Simulation summary

the aqueous cleavage of the Si-N bond of Si(OPO(OH)2)(OH)2-NHSiH3 (a cluster model of nitride in phosphoric acid) by OH⁻, 3 further explicit waters, etchant at 1 mol/L, an alternative to the lowest path found, associative path / ωB97M-V/C-PCM//B3LYP-D4 (remark: this method missed its lab check; ωB97M-V's Si-N barriers are far below those from measured etch rates) / ΔG‡(25 °C, largest rise from reactants or any earlier minimum): 73.2 kJ/mol
unsupported 6-cation-layer HfO2 (101) slab cleaved from the tetragonal P42/nmc phase, indexed on a 3.6 × 3.6 × 5.2 Å cell, bare, doped with 1 Al for Hf and 1 F for O per 45 Å² cell, dopants in the outermost cation layer / one-shot HSE06 on r²SCAN+rVV10 orbitals and geometries (remark: not checked against measurements; the doped film is only metastable; the k-mesh can miss a band edge) / ionisation energy I for the face near the dopant sites: 8.02 eV / IE (face away from the dopants): 7.91 eV / electron affinity χ on the dopant side: 2.01 eV / EEA at the face opposite the dopant side: 1.90 eV / theoretical energy gap (counting any surface states): 6.0 eV
vapor-phase abstraction reaction of ZrF4 with hydrogen atoms producing ZrF3 and HF / transition-state theory with Eckart tunneling on CCSD(T)//ωB97X-D3(BJ) (remark: not checked against measurements; its basis overbinds saddles with such heavy atoms, so the barrier is probably too low) / log10 of the bimolecular rate constant in cm³/(molecule·s) at 100 °C (high-pressure limit): -23.7 / log10 of the bimolecular rate constant in cm³/(molecule·s) at 200 °C (high-pressure limit): -20.8 / log10 of the bimolecular rate constant in cm³/(molecule·s) at 300 °C (high-pressure limit): -18.9 / log10 of the bimolecular rate constant in cm³/(molecule·s) at 400 °C (high-pressure limit): -17.5
O interstitial in a TiN(111)-electroded amorphous HfO2 stack with 5.2 extra O atoms per nm² of area, depth in electrode 2.5 Å (from interface 1), sheet density 8.6×10¹³ cm⁻² / r2SCAN meta-GGA (remark: one site in one model; only metastable here; includes a wider rearrangement of the stack; only its sign was checked against measurements) / electron injection barrier shift (positive = EWF increase): -0.03 eV
decomposition of surface-bound SiI4 to surface-bound SiI3 and iodine adatom on Mo(321) / r²SCAN+rVV10//rev-vdW-DF2 (remark: the same calculation in rev-vdW-DF2 missed its lab check; it probably has a faster way to split; no saddle, as the path falls straight to the products; a reactant or product has no intact minimum; further bonds break past the saddle) / energy of the highest point on the proposed path relative to the gas-phase reactant: -5.72 eV
m-HfO2, H-O pair (H_i–O_i), net charge +1, oxygen site of coordination number 3, defect symmetry C1 / PBEsol at r²SCAN's lattice / length of the defect's H-O bond: 0.996 angstrom / d(H···O) from the defect H to the closest acceptor it faces: 1.808 angstrom / bond length r(O–O) in the defect center: 1.487 angstrom
amorphous InGaZnO4 quenched at 3 K/ps, Ga atom (bonded to 5 O; to 4 O without the defect; 2.78 Å from the defect) at interstitial H (charge -1; as H on metal; nearest metals In at 1.8 Å, Ga at 2.1 Å, Ga at 2.6 Å, Ga at 2.8 Å and Ga at 2.8 Å) / r2SCAN meta-GGA (remark: such values missed their lab check; a learned potential made the glass; usually not the lowest form at this charge; includes a lasting rearrangement of the glass) / NQCC C_Q for Ga-71: -9.6 MHz / asymmetry parameter η of the electric field gradient tensor: 0.44
dissociation step H2(a) → 2 H(a) over Ru(0001) with an acac surface density of 2.5 nm⁻², 1.59 nm² cell, acac: acetylacetonate / harmonic transition-state theory on RPBE//rev-vdW-DF2 / log10(kf/s⁻¹) at 200 °C: 13.0 / log10(kf/s⁻¹) at 300 °C: 13.1 / log10(kf/s⁻¹) at 400 °C: 13.1 / log10 of the site-normalized backward rate constant in s⁻¹ at unit coverages, 300 °C: 8.1 / base-10 logarithm of the reaction probability per incident gas molecule at 300 °C, if not blocked by the layer: 0.0
short-circuited TiN(111)/Hf0.5Zr0.5O2(001)/TiN(111) capacitor with a polar Pca2_1 film and Ti-terminated electrodes, 8 cation planes thick, ordered alloy, rock-salt TiN strained to fit the film, abrupt single-domain model, polarization counted from cubic fluorite, with 1/2 F added for each outermost cation at its top interface, at the top electrode / spin-polarized r²SCAN+rVV10 on geometries relaxed without spin (remark: the same calculation in r2SCAN+rVV10 missed its lab check; sensitive to spin; includes any change in the interface's bonding) / ΔφBn on switching P from pointing toward the electrode to pointing away from it: -0.19 eV
pristine (100) surface of TiC, reaction MoF6 → MoF4* + F* + F* (in which further bonds part too), surface cell area 1.21 nm² / r²SCAN+rVV10 (remark: this method missed its lab check on barriers; a lower path may exist; other bonds change too; the saddle covers only part of the step; the saddle may be that of another motion) / apparent activation energy relative to the separated reactants: -3.70 eV / highest energy barrier from a minimum lying on the path itself: 0.04 eV
hydroxylated monoclinic ZrO2(-111), with 4.5 bridging OH per nm², reaction C6H11O* + H* → C6H12O at a full inhibitor layer of 3-hexyne (bound by hexyne + H* → C6H11*; 3.0 per nm²), 1.33 nm² cell / transition-state theory on ωB97M-V//r²SCAN+rVV10 (remark: r2SCAN+rVV10 missed its lab check on layers' densities and losses) / Arrhenius activation energy in the forward direction at 250 °C: 1.28 eV / log10 of the forward rate constant in s⁻¹ at 250 °C: 1.1 / log10 of the reverse rate constant in s⁻¹ at 250 °C: 11.8 / Ea for desorption of the gaseous product (Arrhenius, 250 °C): 1.30 eV / log10 of the rate coefficient for desorption of the gaseous product in s⁻¹ at 250 °C: 6.0
a single Mo adatom on Cu(100) with Mg in a quarter of its top layer / transition-state theory on r²SCAN+rVV10 (remark: not checked against measurements; the adatom is metastable, as it's lower once it enters or rearranges the surface; the added element's arrangement is assumed) / single-path hopping rate in the most favourable direction at 25 °C: 4400 s⁻¹ / single-path hopping rate in the most favourable direction at 100 °C: 260000 s⁻¹ / single-path hopping rate in the most favourable direction at 250 °C: 2.7e+07 s⁻¹ / single-path hopping rate in the most favourable direction at 400 °C: 3.6e+08 s⁻¹
CuAuSn [I4/mmm] / r²SCAN with spin–orbit coupling + Boltzmann transport (remark: the same calculation in r2SCAN missed its lab check) / a-axis phonon-limited resistivity at 673 K: 22.9 micro-ohm cm / electron-phonon resistivity at 673 K along [001]: 40.9 micro-ohm cm / directionally averaged electron-phonon resistivity at 673 K: 26.9 micro-ohm cm
bixbyite In2O3, Mg-vacancy pair (Mg_In–V_In), charge 0, spin 1, on the In site with 6 O at a mean 2.18 Å and the In site with 6 O at a mean 2.19 Å, about C1 symmetry, nucleus: In with 5 O at 2.09 to 2.16 Å, 2.97 Å from the atom with the most spin / DD-PBE0 on HSE06 geometries (remark: the isotropic part lacks core polarization) / isotropic hyperfine coupling constant a_iso for ¹¹⁵In: -8.95 MHz / axial hyperfine parameter b for indium-115 (with A∥ = a + 2b): 0.73 MHz
gaseous [Sr(NH2)2]2 / PBE0-D3(BJ) / dipole moment μ: 9.40 D / highest occupied molecular orbital (HOMO) energy: -4.33 eV / theoretical HOMO–LUMO gap: 3.01 eV / ZPE: 249.5 kJ/mol / standard absolute molar entropy, 298 K: 480 J/(mol K) / harmonic wavenumber of the strongest infrared band: 532 cm-1
substitutional Al at the Mo site 4.6 Å below the Si-terminated (10-11) surface of hexagonal MoSi2 / RPBE on rescaled rev-vdW-DF2 geometries (remark: the same calculation in rev-vdW-DF2 missed its lab check on pure metals) / formation energy of substitutional Al on the Mo site (referenced to the elemental solids): 2.87 eV
hexafluoroacetylacetone (enol) adsorbed on β-Si3N4(0001) with 6.0 NH2 and 6.0 NH per nm², coverage 0.67 per nm², reacted: split into C5HO2F6 (unbound) and H (on N), 1 O-H bond opened / ωB97M-V//r²SCAN+rVV10 (remark: not checked against measurements; other products may be lower) / energy of reactive adsorption from the gas phase, negative for exothermic adsorption: -1.23 eV
AlMe2Cl adsorbed on bare tetragonal SrTiO3(001), TiO2-ended, coverage 0.83 per nm², reacted: split into AlCH3 (on O and Sr), CH3 (on Ti) and Cl (on Ti), 1 Al-C and 1 Al-Cl bonds opened / r²SCAN+rVV10 (remark: not checked against measurements; the real surface's reconstruction is left out; counts from the monomer, though the vapour can be largely dimers; other products may be lower) / energy of reactive adsorption from the gas phase, negative for exothermic adsorption: -3.47 eV
tetragonal (P42/nmc) ZrO2 with V on 12.5% of the cation sites and N on 6.25% of the anion sites, stress-free, one quasi-random Zr28V4O60N4 cell / DFT (PBEsol) (remark: not checked against measurements; the tetragonal cell is distorted, and is tetragonal only on average) / average ion-clamped dielectric constant ε∞: 6.03
Si(100)-(2×1):OH,H (1 OH + 1 H per dimer, all OH on one side of the row), reaction O-H* + InMe3 → O-InMe2* + CH4 (first ligand exchange), cell area 1.18 nm² / HSE06-D3(BJ)//r²SCAN+rVV10 with a CCSD(T) cluster correction (remark: not checked against measurements) / binding energy of the reactant to the surface (negative if bound): -0.97 eV / overall reaction energy ΔE (isolated reactants → isolated products): -1.85 eV / energy change on going from infinitely separated reactants to surface-bound products, before any desorb: -2.03 eV / E_des of the gas-phase product: 0.17 eV
Sr-doped polar orthorhombic ZrO2 (Pca2₁) with Sr on 3.12% of cation sites and charge-compensating vacancies on 1.56% of O sites, ε = -3% (biaxial), (001) film, Zr31SrO63 SQS supercell, uniform P reversal, oxygen moving across the cation planes via a Pbcm structure / HSE06 on r²SCAN+rVV10 geometries (remark: not checked against measurements) / ΔEsw (switching barrier): 120.7 meV per formula unit
H-covered (11-20) face of 4H-SiC, reaction SiH2(g) + H* → SiH3* (insertion in a surface bond) at a surface Si atom, 1.07 nm² supercell / transition-state theory on ωB97M-V//r²SCAN+rVV10 with a CCSD(T) cluster correction (remark: not checked against measurements; a structure isn't fully relaxed) / log10 r (r in s⁻¹ per free site), from the gas phase at 1 Torr and 1100 °C: 4.6 / log10 r (r in s⁻¹ per free site), from the gas phase at 1 Torr and 1350 °C: 4.4 / log10 r (r in s⁻¹ per free site), from the gas phase at 1 Torr and 1600 °C: 4.2
short-circuited Ru(0001)/Hf0.5Zr0.5O2(111)/Ru(0001) capacitor with a polar Pca2_1 film, ordered alloy, 6 cation layers thick, Ru (hcp) strained to the film's in-plane lattice, single down-polarized domain, abrupt interfaces, polarization zero at cubic fluorite, top interface enriched by 1/4 O per topmost cation / r²SCAN+rVV10 (remark: not checked against measurements) / polarization along the film normal for the mid-film structure at zero electric field, with respect to cubic fluorite: 34.1 μC/cm² / D at the film center: 34.5 μC/cm² / through-thickness strain in the middle of the film relative to bulk strained to the same in-plane lattice: 0.0 % / bulk ⟨Δz⟩ (mean out-of-plane polar cation–anion offset): 0.17 angstrom
amorphous In-Ga-Zn oxide (In:Ga:Zn = 1:1:4), O atom (bonded to 1 In, 1 Ga and 1 Zn; 2.75 Å from the defect) at an O vacancy (charge 0; the missing O was bonded to 2 Ga and 1 Zn; nearest metals Ga at 1.4 Å, Ga at 1.6 Å, Zn at 1.7 Å, Ga at 3.1 Å and Ga at 3.5 Å) / r2SCAN meta-GGA (remark: such values missed their lab check; a learned potential made the glass) / C_Q(¹⁷O): 4.83 MHz / asymmetry parameter η of the electric field gradient tensor: 0.19